[r2SCAN] ordered Ge₀.₂₅Si₀.₇₅ [#148], +1% biaxial strain parallel to (0001): theoretical band gap = 0.00 eV
[HSE06] MgHfPd₂ [#225], +2% biaxial strain parallel to (111): theoretical band gap = 0.00 eV